Simulation summary

1. Ga vacancy near the interface of Al2O3 on GaN(0001), 6.1 Å into the GaN from interface 1, the Ga face, (0001), of GaN against Al2O3, at a site bonded to 4 N: HSE06 (remark: one site in one model; a metastable level; the defect moves or rebonds away from this site; this method missed its lab check) defect transition level (+3/+2) above E_V of GaN 0.93 eV, depth of the (+3/+2) level below the GaN conduction band minimum 2.28 eV, (+3/+2) charge transition level above the VBM of amorphous Al2O3 1.30 eV, E_c − E(+3/+2), amorphous Al2O3 4.14 eV
2. oxygen vacancy near the SiO2/GaN(1-100) interface, 1.4 Å into the amorphous SiO2 from interface 2, at a site bonded to 2 Si: HISS (remark: one site in one model; the same calculation in HSE06 missed its lab check) defect transition level (+2/0) above E_V of GaN 1.95 eV
3. Ga dangling bond (backed by three N) with Si in place of the Ga near the interface of Al2SiO5 on GaN(0001), 0.8 Å into the GaN from interface 1, the Ga face, (0001), of GaN against Al2SiO5: HISS (remark: one site in one model; the same calculation in HSE06 missed its lab check) defect transition level (+2/+1) above E_V of GaN 2.28 eV, defect transition level (+1/0) above E_V of GaN 3.24 eV
4. an N vacancy near the interface of pseudomorphic Al0.25Ga0.75N on GaN(0001), 6.2 Å into the GaN from interface 2, the N face, (000-1), of GaN against Al0.25Ga0.75N, at a site bonded to 4 Ga: HSE06 (remark: one site in one model; a metastable level; this method missed its lab check) defect transition level (+3/+2) above E_V of GaN 0.52 eV, depth of the (+3/+2) level below the GaN conduction band minimum 2.69 eV, defect transition level (+3/+2) above E_V of Al0.25Ga0.75N 0.67 eV, depth of the (+3/+2) level below the Al0.25Ga0.75N conduction band minimum 3.04 eV, defect transition level (+2/+1) above E_V of GaN 0.42 eV, depth of the (+2/+1) level below the GaN conduction band minimum 2.79 eV
5. an N vacancy near the interface of Si3N4 on the polar faces of GaN, 5.3 Å into the amorphous Si3N4 from interface 2, the N face, (000-1), of GaN against Si3N4, at a site bonded to 3 Si: HSE06 (remark: one site in one model; includes a wider rearrangement of the stack; the defect moves or rebonds away from this site; not converged with the cell's size; this method missed its lab check) defect transition level (+3/+1) above E_V of GaN 1.59 eV, depth of the (+3/+1) level below the GaN conduction band minimum 1.62 eV, (+3/+1) charge transition level above the VBM of amorphous Si3N4 1.15 eV, E_c − E(+3/+1), amorphous Si3N4 3.30 eV